## Rb4IrO4 in C2/m, (010) surface, 9.7 Å film
LDA results
maximum site-projected spin moment: 1.421 μ_B

## cubic SiN2 in Pa-3, Ru_Si, 12.5% Ru-doped
r2SCAN results
remark: doubtful
maximum site-projected spin moment: 1.209 μ_B

## rhombohedral MgMn2F6 in R-3
r2SCAN results
maximum site-projected spin moment: 4.367 μ_B

## tetragonal Ag2HgGeTe4 in I-4, Co_Ag (site 1 of 2), 1 of 8 replaced
PBEsol+SOC results
maximum site-projected spin moment: 1.704 μ_B
largest orbital moment magnitude on any atom: 0.309 μ_B